Computed values

Crystal & Space group & Method & Shear modulus [GPa] & Young's modulus [GPa] \\
\hline
BaZr6C3O6 & No. 162 & DFT (PBEsol) & 67 & 168 \\